Calculated properties

| Crystal | Symmetry | Case | Functional | N(E) within ~0.2 eV of EF [states/eV per atom] |
|---|---|---|---|---|
| Al5Ni3PtIr | P4mm | (110) surface, 4.1 Å slab | DFT-r2SCAN | 0.627 |
| MgYTl | P-62m | (10-10) surface, 12.9 Å film | DFT-PBEsol | 0.633 |